Zr3PdAu5Al3 (Imm2, orthorhombic) by r2SCAN (remark: doubtful: the cell and its end members may not have kept one structure) → energy of mixing from ZrAu2Al and ZrPd2Al in the Fm-3m structure -13.21 meV/atom